Crystal, Space group, Case, Functional, Remark, Result, expt.
Ta-W compound Ta₁₁W, "Cmmm, No. 65", "(010)-oriented surface, slab thickness = 20.8 Å", hybrid DFT (HSE06), doubtful: it includes the strain energy of another functional's geometry, surface energy 2.63 J/m², -
SrCu2O3, Pmmn, "H substituting for O (6-fold site), 1 in 24", SOGGA, doubtful: it includes the strain energy of another functional's geometry, substitution energy 2.52 eV, -
Rb₅H₃Cl₂, "C2/m, No. 12", -, PET-OMAD-S+D3(BJ) (machine-learned potential), without LO-TO splitting, highest zone-center phonon frequency 770 cm⁻¹, -
Sc-Co-Al compound ScCo₄Al₈, "Immm, No. 71", "mercury at the aluminum position (next to 5 Al, 4 Co and 1 Sc), 1 out of 16", SOGGA, doubtful: it includes the strain energy of another functional's geometry, substitution energy 1.08 eV, -
MgAg₂SiS₄, "I4̄2m, No. 121", "neutral silver on the magnesium site, 32-atom supercell", TASK, -, calculated widest gap near the Fermi level 2.836 eV; calculated gap between filled and empty levels 0.000 eV, -
Ni2Sn, P63/mmc, -, DFT (r2SCAN), -, lattice constant a 4.246 Å; lattice constant c 5.223 Å, -
tetratantalum hafnium pentacarbide, "I4/m, No. 87", "(100)-oriented surface, slab thickness = 10.6 Å", DFT (r2SCAN), doubtful, work function 3.73 eV, -
CoC₄N₂H₈O₄, "C2/m, No. 12", -, PBEsol+DMFT, -, largest lasting moment of a d shell in the paramagnet 2.867 μB; largest instantaneous moment of a d shell 2.893 μB, -
ordered Cd₀.₈Hg₀.₂Se₀.₂Te₀.₈, "Imm2, No. 44", "(010)-oriented surface, slab thickness = 11.4 Å", HSE12, doubtful: it includes the strain energy of another functional's geometry, surface energy 0.27 J/m², -
Mg3Zn2Sn, P4/mmm, "(110) surface, 4.7 Å film", BEEF-vdW, doubtful: it includes the strain energy of another functional's geometry, surface energy 0.59 J/m², -
ZnAlNO, "Pca2₁, No. 29", "(100)-oriented surface, slab thickness = 8.2 Å", HSEsol, -, calculated band gap 3.04 eV, -
Au5Ag2Al, Pbam, -, DFT-PBEsol, -, volume 16.7 Å³ per atom, -
titanium indium carbide (Ti₄In₂C), "I4₁/amd, No. 141", "(001)-oriented surface, slab thickness = 19.1 Å", DFT (LDA), -, density of states within about 0.2 eV of the Fermi level 0.989 states/eV per atom, -
antifluorite beryllium carbide, -, -, DFT (r2SCAN), -, hole mass (harmonic mean over directions) 0.296 m_e; shear modulus (Hill average) 242.8 GPa; Young's modulus (Hill average) 523.6 GPa; elastic constant C11 606.0 GPa; elastic constant C12 7.44 GPa; elastic constant C44 211.0 GPa, "Young's modulus = 310 GPa (fibre or wire, along its axis)"
H₄FeNBr₃, "P6₃, No. 173", "carbon at the nitrogen position, 1 out of 4", hybrid DFT (HSE06), doubtful, calculated widest gap near the Fermi level 1.633 eV, -
Nb4W3Mo4, C2/m, -, HISS, -, calculated band gap 0.00 eV, -
Ta-W-Mo compound TaW₂Mo, "Immm, No. 71", "neutral tantalum vacancy, relative to the pure elements, supercell of 36 atoms", DFT (r2SCAN), -, formation energy 4.85 eV, -
ordered Ge₀.₄Si₀.₆, "C2/c, No. 15", "(110)-oriented surface, d_slab = 4.7 Å, hydrogen termination", hybrid DFT (HSE06), -, ionization potential 5.74 eV, -
Y-Ni-Zn compound Y₂NiZn, "P4/mmm, No. 123", "(110)-oriented surface, slab thickness = 9.7 Å", DFT (r2SCAN), -, mean distance to the nearest neighbour 2.778 Å; distance between the film's outermost nuclei 7.457 Å; shortest distance between two atoms 2.670 Å, -
La-Rh-Ni-Al compound LaRhNiAl₂, "P4/nmm, No. 129", "(100)-oriented surface, slab thickness = 8.5 Å", DFT-PBEsol, -, work function 3.85 eV, -
Ca-Mn-Pd compound Ca₂MnPd₉, "P4/mmm, No. 123", "neutral palladium vacancy (site 2 of 4), relative to the pure elements, supercell of 24 atoms", DFT-PBEsol, -, formation energy 0.97 eV, -
zinc metastannate, "Pnc2, No. 30", "neutral oxygen vacancy (site 2 of 4), relative to the pure elements, supercell of 40 atoms", MACE-MPA-0+D3(BJ) (machine-learned potential), -, formation energy 4.06 eV, -
Ga2TeSe, C2/m, -, HSE06+D3(BJ), -, mean electron effective mass 0.30 electron masses, -
ordered In₁.₅Al₀.₅Se₃, "Cm, No. 8", "tin at the indium position (4-fold site), 1 out of 12", PET-OMat-S (machine-learned potential), doubtful: it includes the strain energy of another functional's geometry, substitution energy 0.42 eV, -
Ca-Ru-Sn compound CaRuSn, -, "(100)-cut slab, thickness t ≈ 9 Å (ordered-cell indices), Sr substitution at the outermost Ca sites", HISS, -, calculated band gap 0.00 eV, -
ordered Ga₀.₇₅Al₀.₂₅N, "R3m, No. 160", "carbon at the nitrogen position (site 4 of 4), 1 out of 16", DFT (r2SCAN), -, net spin moment of the cell 0.961 μB; largest spin moment on one atom 0.374 μB, -
potassium platinum antimonide (K₂PtSb₂), "Cmcm, No. 63", "(100)-oriented surface, slab thickness = 13.8 Å", HISS, "doubtful: the cells may differ in a second way, such as a distortion that only some of them made, so their differences needn't come from the stated change", calculated smallest direct gap 1.389 eV, -
ordered In₀.₇₅Ga₀.₂₅Te₀.₅Se₀.₅, "P3m1, No. 156", "neutral gallium vacancy (site 1 of 2), relative to the pure elements, supercell of 48 atoms", MACE-MPA-0+D3(BJ) (machine-learned potential), -, formation energy 2.30 eV, -
haradaite (SrVSi₂O₇), -, -, WC, -, largest spin moment on one atom 1.000 μB, -
strontium orthovanadate, "R3̄m, No. 166", -, hybrid DFT (HSE06), -, calculated band gap 5.37 eV, "optical gap = 3.85 eV (rhombohedral, fundamental absorption boundary, optical absorption)"
In7NP6, Cm, "Sb substituting for P (site 3 of 3), 1 in 12", BLYP, -, calculated gap between filled and empty levels 0.000 eV, -
ytterbium zinc arsenide (YbZn₂As₂), "P3̄m1, No. 164", "neutral ytterbium vacancy, 30-atom supercell", HSE03, doubtful, density of states within about 0.4 eV of the Fermi level 0.449 states/eV per atom, -